crystal & space group & functional & remark & result \\
\hline
MgIn5Sn4 & P4/mmm & DFT (r2SCAN) & elastically unstable & second-order elastic constant C11 45.4 GPa; second-order elastic constant C12 41.1 GPa; second-order elastic constant C13 41.1 GPa; second-order elastic constant C33 73.1 GPa; second-order elastic constant C44 -0.5 GPa; second-order elastic constant C66 24.9 GPa \\
LaInSe2 & Amm2 & r2SCAN+rVV10 & - & avg. Bader vol. (La) 21.8 Å³; avg. Bader vol. (In) 22.0 Å³; avg. Bader vol. (Se) 30.5 Å³ \\
Ag9Zn2Ga & P4/mmm & DFT (r2SCAN) & - & real part of the dielectric function at 633 nm -20; absorptive part ε2 of the complex permittivity for 633 nm light 7.3 \\
Heusler Ni2ZrGa & Fm-3m & DFT (r2SCAN) & - & interband contribution to ε2 at 3 eV 15; interband contribution to ε2 at 5 eV 14 \\
LaCoRuSi2 & I-4m2 & DFT (r2SCAN) & metallic, and in good metals electrons carry most of the heat & bulk-to-shear modulus ratio 1.48; P-wave velocity VP 5.81 km s⁻¹; transverse elastic wave velocity vt 3.47 km s⁻¹; Debye sound velocity vD 3.84 km s⁻¹; Debye temperature 444 K; κph,min 1.1 W/(m K) \\
Ru3RhAl4 & P4/mmm & DFT (r2SCAN) & - & ρλ along the worst axis 15.5 ×10⁻¹⁶ Ω m² \\
Sc2AuGa & P4/mmm & DFT (r2SCAN) & - & average Sc Bader charge 1.55 e; average Au Bader charge -1.83 e; average Ga Bader charge -1.28 e \\
Li2CrP2O7 & P21 & r2SCAN+U & - & spontaneous magnetization 0.32 T \\
ScPuCl6 & C2/m & hybrid DFT (HSE06) & - & computed Eg (direct) 3.59 eV \\
Cs3Na2CeBr9 & P-3m1 & r2SCAN+rVV10 & - & shortest Na–Br bond length 2.74 Å; shortest Ce–Br bond length 2.77 Å; shortest Cs–Br bond length 3.63 Å \\
YbNiIn4 & Cmcm & DFT (r2SCAN) & - & interband contribution to ε2 at 0.5 eV 105; interband contribution to ε2 at 0.75 eV 54; interband contribution to ε2 at 1 eV 40; interband contribution to ε2 at 1.25 eV 38; interband contribution to ε2 at 1.5 eV 32; interband contribution to ε2 at 2 eV 26 \\
HfTiMnFe & P4mm & DFT (r2SCAN) & - & interband contribution to ε2 at 3 eV 16; interband contribution to ε2 at 5 eV 9.8 \\
Ba6RhPdIn & P312 & DFT (r2SCAN) & - & plasma frequency 1.41 eV; √⟨v_F²⟩ 2.81 ×10⁵ m/s; interconnect figure of merit ρλ 72.9 ×10⁻¹⁶ Ω m²; minimum unscreened plasma frequency 1.36 eV; ωp,max 1.50 eV; ρλ product along the best axis 66.0 ×10⁻¹⁶ Ω m² \\
Zr6SiBi2 & P-62m & DFT (r2SCAN) & - & K0 112 GPa \\
SrAuIn & Pnma & DFT (r2SCAN) & - & occupation n_5d per Au atom 9.7; normalized first moment of the occupied Au 5d projected density of states about EF -4.78 eV; occupation n_5s per In atom 1.5; normalized first moment of the occupied In 5s projected density of states about EF -5.45 eV; occupation n_5p per In atom 2.7; normalized first moment of the occupied In 5p projected density of states about EF -2.30 eV \\
La2CuSn2 & C2/m & DFT (r2SCAN) & - & occupation n_5d per La atom 2.2; normalized first moment of the occupied La 5d projected density of states about EF -2.02 eV; occupation n_4f per La atom 0.1; normalized first moment of the occupied La 4f projected density of states about EF -1.54 eV; occupation n_3d per Cu atom 9.7; normalized first moment of the occupied Cu 3d projected density of states about EF -3.18 eV \\
delta-YPS & Pnma & DFT (r2SCAN) & - & b-axis hole mass mh,b 2.6 m₀; mh* along c 4.4 m₀ \\
BaMg2PdGa & P4/mmm & DFT (r2SCAN) & - & interband contribution to ε2 at 0.5 eV 18; interband contribution to ε2 at 0.75 eV 18; interband contribution to ε2 at 1 eV 19; interband contribution to ε2 at 1.25 eV 15; interband contribution to ε2 at 1.5 eV 14; interband contribution to ε2 at 2 eV 19 \\
Mn7GeN2 & P4/mmm & DFT (r2SCAN) & - & real part of the dielectric function at 633 nm 2.0; absorptive part ε2 of the complex permittivity for 633 nm light 17 \\
Cs2CuAmCl6 & Fm-3m & r2SCAN+rVV10 & - & intensity reflection coefficient at 450 nm 10 %; intensity reflection coefficient at 550 nm 9 %; intensity reflection coefficient at 633 nm 8 %; intensity reflection coefficient at 650 nm 7 % \\
K3Be2PaO6 & P-3m1 & hybrid DFT (HSE06) & - & computed Eg (direct) 4.48 eV; computed Eg^SOC 4.48 eV; computed smallest direct gap including spin–orbit coupling (SOC) 4.48 eV \\
SrCeI4 & C2/c & hybrid DFT (HSE06) & - & maximum absolute local magnetic moment on Ce (atomic-sphere integration) 1.05 μB \\
Ni3Cu & Pm-3m & DFT (r2SCAN) & - & computed Eg 0.00 eV \\
SrGa2Br8 & C2/m & r2SCAN+rVV10 & - & formation energy per atom -1.32 eV per atom \\